Simulation summary

- interstitial H near the interface of amorphous Al2O3 on monolayer MoS2, 0.4 Å into the monolayer MoS2 from interface 2, bonded to 1 O at charge +1, bonded to 1 Al at charge -1: HSE06+D3(BJ) (remark: one site in one model; shallow levels aren't counted; its depth differs with its charge) ground-state charge for an electron chemical potential at the VBM of monolayer MoS2 1 e, charge state with the lowest formation energy for EF at the CBM of ML MoS2 -1 e
- O vacancy near the interface of amorphous SiO2 on single-layer MoS2, 2-coordinated site (all Si) in amorphous SiO2, 7.3 Å away from interface 2: HISS (remark: one site in one model; shallow levels aren't counted) ground-state charge for an electron chemical potential at the VBM of monolayer MoS2 2 e, charge state with the lowest formation energy for EF at the CBM of ML MoS2 0.00 e